With r²SCAN ΔSCF on r²SCAN+rVV10 geometries, we obtain for an F atom (in CF; bonded to C) of reacted CF2 (split into CF (on Ir and O) and F (on Ir)) on Ir(111)-(2×2) with 0.25 ML of O in fcc sites (coverage 0.98 per nm²) (remark: not checked against measurements; other products may be lower) a ΔBE(F 1s) vs. F bonded to C in CF2(g) (adsorbate-free surface work function Φ added) of -3.79 eV, an initial-state contribution to the F 1s core-level shift relative to F bonded to C in gas-phase CF2, with the work function of the adsorbate-free surface added of -0.53 eV and a final-state component ΔE_final of the F 1s shift from F bonded to C in CF2 gas, after addition of the work function of the surface without adsorbate of -3.26 eV.

With r²SCAN with semicore states, we obtain for an In atom (bonded to 5 O at 2.09 to 2.35 Å) in amorphous InGaZnO4 of low density (5.24 g/cm³) (defect-free, quenched sample 7) (remark: such values missed their lab check, which had only other elements; a learned potential made the glass; the sign means little, as η is near 1) a ¹¹⁵In quadrupolar coupling constant C_Q of 249 MHz.